DFT results

hexagonal Fe$_2$SSe (P-6m2) by r2SCAN meta-GGA → formation energy -0.34 eV per atom
trigonal BeCN$_2$ (P3$_2$21) by r2SCAN+rVV10 → formation energy -0.35 eV per atom